We ran r²SCAN on an O atom (bonded to 3 In and 1 Zn; 3.30 Å from the defect) at an O vacancy holding two H (charge +2; as one H on metal and a hydroxyl; the missing O was bonded to 4 In; nearest metals In at 2.1 Å, In at 2.2 Å, In at 2.7 Å, In at 3.1 Å and In at 3.5 Å) in amorphous In-Zn oxide (In:Zn = 2:1) (remark: not checked against measurements; a learned potential made the glass; without the cell's charged background, about 0.2 eV higher per unit of positive charge; with the core hole its sign may differ) and found that its initial-state chemical shift of the O 1s binding energy from its mean in the defect-free film is 0.09 eV and its initial-state chemical shift of the O 1s XPS binding energy from the same atom's defect-free value is 0.27 eV.

When the cleavage of the Al–CH$_{3}$CH(CH$_{2}$)CH$_{3}$ bond in Al(CH$_{3}$CH(CH$_{2}$)CH$_{3}$)(acac)* to form Al(acac)* and CH$_{3}$CH(CH$_{2}$)CH$_{3}$* on Al/Co-terminated CoAl(110) (acac: acetylacetonate) is calculated with rev-vdW-DF2 (remark: this method puts whole depositions too far uphill; the program warned about an electronic state), the ΔE$_{r}$ (each adsorbed species calculated separately) is 0.23 eV.

When an O atom (bonded to 2 Ga and 1 Zn; 3.98 Å from the defect) at interstitial H (charge +1; as a hydroxyl; nearest metals Zn at 2.3 Å, Ga at 2.4 Å, Ga at 2.7 Å, Zn at 2.8 Å and Zn at 3.2 Å) in amorphous In-Ga-Zn-O (In:Ga:Zn = 1:1:4) is calculated with r²SCAN (remark: such values missed their lab check; a learned potential made the glass; includes a lasting rearrangement of the glass), the nuclear quadrupole coupling constant C_Q of ¹⁷O is 4.97 MHz and the asymmetry parameter of the nuclear quadrupole interaction is 0.60.

When gaseous SiH2(iBu) (name: dihydrido(isobutyl)silicon) is calculated with r²SCAN-D4//ωB97X-D3(BJ) (remark: not checked against measurements), the VIE is 8.00 eV, the adiabatic ionization energy is 6.82 eV, the EA (vertical) is 0.50 eV and the negative-ion vertical detachment energy is 1.58 eV.